compound	symmetry	method	result
Li2Ni2(SO4)3	C2/c, #15	r2SCAN+U	crystal density 3.07 g/cc; ΔE vs. competing phases 46 meV/atom
Ti2VGa	F-43m, #216	DFT-r2SCAN	crystal density 5.63 g/cc; ΔE vs. competing phases 134 meV/atom; cohesive energy E_c 4.44 eV atom⁻¹; density of states at the Fermi energy 0.50 per eV per atom
Sr3BiO5	P21/m	DFT-r2SCAN	crystal density 5.91 g/cc; ΔE vs. competing phases 41 meV/atom; cohesive energy E_c 4.84 eV atom⁻¹
Ir3Te	P4/nmm, #129	DFT-r2SCAN	crystal density 14.78 g/cc; ΔE vs. competing phases 129 meV/atom; cohesive energy E_c 5.91 eV atom⁻¹; density of states at the Fermi energy 0.85 per eV per atom
HfTaN3	Ibca, #73	DFT-r2SCAN	crystal density 11.01 g/cc; ΔE vs. competing phases -32 meV/atom; cohesive energy E_c 7.32 eV atom⁻¹
Mn3RhH	Ama2, #40	DFT-r2SCAN	crystal density 7.64 g/cc; ΔE vs. competing phases 46 meV/atom; cohesive energy E_c 3.71 eV atom⁻¹; density of states at the Fermi energy 0.46 per eV per atom
Ru2Ag3As5	Pnma, #62	r2SCAN+rVV10	crystal density 8.29 g/cc; ΔE vs. competing phases 292 meV/atom; cohesive energy E_c 3.81 eV atom⁻¹; density of states at the Fermi energy 0.41 per eV per atom
SrAl3B	P-1, #2	DFT-r2SCAN	crystal density 2.96 g/cc; ΔE vs. competing phases 224 meV/atom; cohesive energy E_c 3.85 eV atom⁻¹; density of states at the Fermi energy 0.42 per eV per atom